Calculated properties

Within DFT-r2SCAN, monoclinic HfZrZnN (C2/m) ((2,2) superlattice) is found to have a mean Zr–neighbor distance (2 nearest neighbors) of 2.248 Å and a mean Hf–neighbor distance (2 nearest neighbors) of 2.219 Å.